Formula; Symmetry; Method; Volume per atom [Å³ per atom]
CuHg2GaTe4; I-4; r2SCAN; 31